- rhombohedral cadmium tin arsenide in R3̄m, (112̄0) slab, 4.0 Å film: DFT-PBEsol mean distance to the closest neighbouring atom 2.528 Å, distance between the top and bottom atomic planes of the slab 3.406 Å, smallest interatomic separation 2.492 Å
- trigonal Zn₃SSeTe in P3m1, Sb(Se) center (site 1 of 2), 1 in 6: HSEsol (remark: doubtful) total spin magnetic moment of the cell 0.000 μ_B, maximum local spin moment 0.000 μ_B
- PbHgTe2 in R3m, sheet, 1 layer: PBE+D3(BJ) computed Eg^dir 0.539 eV
- monoclinic Al₂AsP in P2₁/m: DFT (LDA) volume 21.8 Å³/atom
- cubic SnCuMg in F4̄3m, (110) slab, 6.6 Å film: DFT-PBE γ_surf 0.85 J/m2
- Zr3SnSi4S2O14 in Pm: PW91 (remark: doubtful: it includes the strain energy of another functional's geometry) formation energy per atom -2.51 eV per atom
- trigonal antimony triiodide, ultrathin sheet, 2 layers: PBE+D3(BJ) electron affinity (EA) 3.92 eV
- Hg2Zn3SeTe4 in Imm2: SevenNet-0 (machine-learned potential) lowest zone-centre optic mode frequency (negative when imaginary) 16.39 cm^-1
- tetragonal PbZn in P4/mmm: DFT-PBEsol (remark: doubtful: the cell and its end members may not have kept one structure) mixing enthalpy (reference states: Pb and Zn, both in space group Fm3̄m) 184.4 meV per atom
- orthorhombic hafnium titanate in P2₁2₁2, F(O) center (next to 2 Hf and 1 Ti), 6.25% F: DFT-PBEsol unit cell dimension a 4.709 Å, b-axis length 5.118 Å, unit cell dimension c 5.652 Å, average distance from the dopant site to its 3 nearest neighbors 2.177 Å, atomic volume change ΔΩ/Ω0 1.272 %
- monoclinic In₆PAs₄Sb in Pm, V(In)[0] center (next to 2 As and 2 P), 24-atom cell, from the pure elements: DFT-PBE (remark: doubtful) formation energy 3.36 eV
- Au in Fm-3m, Ga substituting for Au, 3.7% Ga: PBE+D3(BJ) (remark: doubtful: the k-mesh, or the interpolation on it, may be too coarse) average DOS within approximately ±0.4 eV of the Fermi level 0.301 states/eV per atom
- orthorhombic CsNC in Amm2, Cᵢ[0] center, 36-atom cell: DFT (LDA) computed maximum bandgap in the neighbourhood of the Fermi energy 2.773 eV, computed gap between the highest occupied and lowest unoccupied levels 2.773 eV
- Cd2SeTe in R3m, Sb substituting for Te, under -1.2% of biaxial strain in the (0001) plane ({111} on the underlying cubic axes), 1 in 7: PET-OMat-S (machine-learned potential) substitutional energy 1.49 eV
- tetragonal Zr₃CN₂ in I4/mmm, Cl(N) center, 1 in 10: WC average DOS within approximately ±0.4 eV of the Fermi level 0.268 states/eV per atom
- trigonal Zn₅MgO₆ in P31m: PBEsol+D3 hole effective mass (harmonic mean over directions) 0.612 m0